DFT results

gold indium sulfide (AuInS2) [I-42m]
functional: r2SCAN+rVV10 shifted to the HSE06 gap
direct absorption onset at α = 1 μm⁻¹: 3.36 eV
theoretical absorption onset energy minus bandgap: 0.52 eV
direct absorption onset at α = 10 μm⁻¹: 3.64 eV
direct optical absorption coefficient α at λ = 589 nm: 0.00 per μm
ideal solar cell efficiency for a 0.5 μm thick absorber with direct absorption only: 1.6 %

Al2O7Si2 [C2/c]
functional: r2SCAN shifted to the HSE06 gap
direct absorption onset at α = 1 μm⁻¹: 7.63 eV
theoretical absorption onset energy minus bandgap: 0.44 eV
direct absorption onset at α = 10 μm⁻¹: 8.79 eV
direct optical absorption coefficient α at λ = 589 nm: 0.00 per μm
ideal solar cell efficiency for a 0.5 μm thick absorber with direct absorption only: 0.0 %

C4H5NO2S2 [P212121]
functional: r2SCAN+rVV10 shifted to the HSE06 gap
direct absorption onset at α = 1 μm⁻¹: 4.15 eV
theoretical absorption onset energy minus bandgap: 0.17 eV
direct absorption onset at α = 10 μm⁻¹: 4.30 eV
direct optical absorption coefficient α at λ = 589 nm: 0.00 per μm
ideal solar cell efficiency for a 0.5 μm thick absorber with direct absorption only: 0.0 %

sodium manganese indium oxide (Na3MnIn3O8) [R-3m]
functional: r2SCAN+U shifted to the HSE06 gap
direct absorption onset at α = 1 μm⁻¹: 4.05 eV
theoretical absorption onset energy minus bandgap: 0.33 eV
direct absorption onset at α = 10 μm⁻¹: 4.26 eV
direct optical absorption coefficient α at λ = 589 nm: 0.00 per μm
ideal solar cell efficiency for a 0.5 μm thick absorber with direct absorption only: 0.0 %

rubidium chloride (RbCl3) [Pnma]
functional: r2SCAN+rVV10 shifted to the HSE06 gap
direct absorption onset at α = 1 μm⁻¹: 4.04 eV
theoretical absorption onset energy minus bandgap: 0.08 eV
direct absorption onset at α = 10 μm⁻¹: 4.37 eV
direct optical absorption coefficient α at λ = 589 nm: 0.00 per μm
ideal solar cell efficiency for a 0.5 μm thick absorber with direct absorption only: 0.0 %

thallium tin fluoride (TlSnF7) [P21/c]
functional: r2SCAN shifted to the HSE06 gap
direct absorption onset at α = 1 μm⁻¹: 4.32 eV
theoretical absorption onset energy minus bandgap: 0.13 eV
direct absorption onset at α = 10 μm⁻¹: 5.20 eV
direct optical absorption coefficient α at λ = 589 nm: 0.00 per μm
ideal solar cell efficiency for a 0.5 μm thick absorber with direct absorption only: 0.0 %

C2MnO6Zn [R-3]
functional: r2SCAN+U shifted to the HSE06 gap
direct absorption onset at α = 1 μm⁻¹: 5.51 eV
theoretical absorption onset energy minus bandgap: 0.35 eV
direct absorption onset at α = 10 μm⁻¹: 6.10 eV
direct optical absorption coefficient α at λ = 589 nm: 0.00 per μm
ideal solar cell efficiency for a 0.5 μm thick absorber with direct absorption only: 0.0 %

C5H4BrClCuN [P21/c]
functional: r2SCAN+rVV10 shifted to the HSE06 gap
direct absorption onset at α = 1 μm⁻¹: 3.04 eV
theoretical absorption onset energy minus bandgap: 0.29 eV
direct absorption onset at α = 10 μm⁻¹: 3.41 eV
direct optical absorption coefficient α at λ = 589 nm: 0.00 per μm
ideal solar cell efficiency for a 0.5 μm thick absorber with direct absorption only: 3.6 %

lithium aluminum chromium oxide (Li2AlCrO4) [P2/m]
functional: r2SCAN+U shifted to the HSE06 gap
direct absorption onset at α = 1 μm⁻¹: 5.68 eV
theoretical absorption onset energy minus bandgap: 0.35 eV
direct absorption onset at α = 10 μm⁻¹: 5.77 eV
direct optical absorption coefficient α at λ = 589 nm: 0.00 per μm
ideal solar cell efficiency for a 0.5 μm thick absorber with direct absorption only: 0.0 %

La7Y5Nb4O28 [Pm]
functional: r2SCAN shifted to the HSE06 gap
direct absorption onset at α = 1 μm⁻¹: 4.84 eV
theoretical absorption onset energy minus bandgap: 0.37 eV
direct absorption onset at α = 10 μm⁻¹: 5.11 eV
direct optical absorption coefficient α at λ = 589 nm: 0.00 per μm
ideal solar cell efficiency for a 0.5 μm thick absorber with direct absorption only: 0.0 %

gallium chromium fluoride (GaCrF5) [Immm]
functional: r2SCAN+U shifted to the HSE06 gap
direct absorption onset at α = 1 μm⁻¹: 5.50 eV
theoretical absorption onset energy minus bandgap: 1.84 eV
direct absorption onset at α = 10 μm⁻¹: 8.83 eV
direct optical absorption coefficient α at λ = 589 nm: 0.00 per μm
ideal solar cell efficiency for a 0.5 μm thick absorber with direct absorption only: 0.1 %

H5O8P2Tl [C2/c]
functional: r2SCAN shifted to the HSE06 gap
direct absorption onset at α = 1 μm⁻¹: 6.68 eV
theoretical absorption onset energy minus bandgap: 0.03 eV
direct absorption onset at α = 10 μm⁻¹: 6.91 eV
direct optical absorption coefficient α at λ = 589 nm: 0.00 per μm
ideal solar cell efficiency for a 0.5 μm thick absorber with direct absorption only: 0.0 %

C15H18BrNO3 [P21]
functional: r2SCAN+rVV10 shifted to the HSE06 gap
direct absorption onset at α = 1 μm⁻¹: 3.87 eV
theoretical absorption onset energy minus bandgap: 0.04 eV
direct absorption onset at α = 10 μm⁻¹: 5.30 eV
direct optical absorption coefficient α at λ = 589 nm: 0.00 per μm
ideal solar cell efficiency for a 0.5 μm thick absorber with direct absorption only: 0.1 %

C15H13ClN2O2S [P-1]
functional: r2SCAN+rVV10 shifted to the HSE06 gap
direct absorption onset at α = 1 μm⁻¹: 3.23 eV
theoretical absorption onset energy minus bandgap: 0.17 eV
direct absorption onset at α = 10 μm⁻¹: 3.24 eV
direct optical absorption coefficient α at λ = 589 nm: 0.00 per μm
ideal solar cell efficiency for a 0.5 μm thick absorber with direct absorption only: 2.4 %

calcium nickel palladium oxide (Ca3Ni3PdO8) [R-3m]
functional: r2SCAN+U shifted to the HSE06 gap
direct absorption onset at α = 1 μm⁻¹: 3.52 eV
theoretical absorption onset energy minus bandgap: 0.62 eV
direct absorption onset at α = 10 μm⁻¹: 4.05 eV
direct optical absorption coefficient α at λ = 589 nm: 0.00 per μm
ideal solar cell efficiency for a 0.5 μm thick absorber with direct absorption only: 1.3 %

C12H14N2O4SZn [P-1]
functional: r2SCAN+rVV10 shifted to the HSE06 gap
direct absorption onset at α = 1 μm⁻¹: 3.46 eV
theoretical absorption onset energy minus bandgap: 0.12 eV
direct absorption onset at α = 10 μm⁻¹: 4.36 eV
direct optical absorption coefficient α at λ = 589 nm: 0.00 per μm
ideal solar cell efficiency for a 0.5 μm thick absorber with direct absorption only: 1.0 %

Br4ClLi5 [P3m1]
functional: r2SCAN shifted to the HSE06 gap
direct absorption onset at α = 1 μm⁻¹: 6.27 eV
theoretical absorption onset energy minus bandgap: 0.17 eV
direct absorption onset at α = 10 μm⁻¹: 6.99 eV
direct optical absorption coefficient α at λ = 589 nm: 0.00 per μm
ideal solar cell efficiency for a 0.5 μm thick absorber with direct absorption only: 0.0 %

K3ThF7 [Cm]
functional: r2SCAN shifted to the HSE06 gap
direct absorption onset at α = 1 μm⁻¹: 8.49 eV
theoretical absorption onset energy minus bandgap: 0.31 eV
direct absorption onset at α = 10 μm⁻¹: 9.44 eV
direct optical absorption coefficient α at λ = 589 nm: 0.00 per μm
ideal solar cell efficiency for a 0.5 μm thick absorber with direct absorption only: 0.0 %

Mn2O9P2Ra [C2]
functional: r2SCAN+U shifted to the HSE06 gap
direct absorption onset at α = 1 μm⁻¹: 3.43 eV
theoretical absorption onset energy minus bandgap: 0.06 eV
direct absorption onset at α = 10 μm⁻¹: 3.98 eV
direct optical absorption coefficient α at λ = 589 nm: 0.00 per μm
ideal solar cell efficiency for a 0.5 μm thick absorber with direct absorption only: 1.4 %

TlCeP2S7 [P21/c]
functional: r2SCAN+rVV10 shifted to the HSE06 gap
direct absorption onset at α = 1 μm⁻¹: 3.35 eV
theoretical absorption onset energy minus bandgap: 0.02 eV
direct absorption onset at α = 10 μm⁻¹: 5.44 eV
direct optical absorption coefficient α at λ = 589 nm: 0.00 per μm
ideal solar cell efficiency for a 0.5 μm thick absorber with direct absorption only: 0.5 %

Nb2O8Te [C2/m]
functional: r2SCAN shifted to the HSE06 gap
direct absorption onset at α = 1 μm⁻¹: 4.45 eV
theoretical absorption onset energy minus bandgap: 0.55 eV
direct absorption onset at α = 10 μm⁻¹: 5.11 eV
direct optical absorption coefficient α at λ = 589 nm: 0.00 per μm
ideal solar cell efficiency for a 0.5 μm thick absorber with direct absorption only: 0.0 %

O12Te3TiTl2 [C2]
functional: r2SCAN shifted to the HSE06 gap
direct absorption onset at α = 1 μm⁻¹: 4.19 eV
theoretical absorption onset energy minus bandgap: 0.82 eV
direct absorption onset at α = 10 μm⁻¹: 4.35 eV
direct optical absorption coefficient α at λ = 589 nm: 0.00 per μm
ideal solar cell efficiency for a 0.5 μm thick absorber with direct absorption only: 0.0 %

C11H11Br2NO5 [P-1]
functional: r2SCAN+rVV10 shifted to the HSE06 gap
direct absorption onset at α = 1 μm⁻¹: 3.12 eV
theoretical absorption onset energy minus bandgap: 0.10 eV
direct absorption onset at α = 10 μm⁻¹: 3.84 eV
direct optical absorption coefficient α at λ = 589 nm: 0.00 per μm
ideal solar cell efficiency for a 0.5 μm thick absorber with direct absorption only: 2.0 %

tetragonal double perovskite barium yttrium tantalate
functional: r2SCAN shifted to the HSE06 gap
direct absorption onset at α = 1 μm⁻¹: 5.29 eV
theoretical absorption onset energy minus bandgap: 0.21 eV
direct absorption onset at α = 10 μm⁻¹: 5.57 eV
direct optical absorption coefficient α at λ = 589 nm: 0.00 per μm
ideal solar cell efficiency for a 0.5 μm thick absorber with direct absorption only: 0.0 %